Calculated properties

formula & case & method & remark & result \\
\hline
silicon at the coincidence-lattice interface of iridium (111) with the (0001) face of β-phase Si$_3$N$_4$ & Γ = 1/1.60 atoms/nm², 25:3 interface supercell, twisted by 30°, Si$_3$N$_4$ lattice strained 3.2% and 3.2% & r2SCAN meta-GGA & not checked against measurements; an idealized interface, with no sites tried inside the Si3N4; includes a transfer of charge that parted faces wouldn't have & ΔE$_{seg}$ (free surface) for a solute moving from a bulk Ir substitutional site onto the Si$_3$N$_4$ fracture surface, negative if bound 0.53 eV \\
P at the Σ3 symmetric tilt boundary with (112) boundary plane and [1$\bar{1}$0] tilt axis in fcc Ir & one segregated atom for every 0.72 nm² of boundary & r2SCAN meta-GGA & not checked against measurements & FS segregation energy with the solute in its most stable site on either fracture surface, substitutional site in bulk Ir as zero (negative = bound) -3.95 eV \\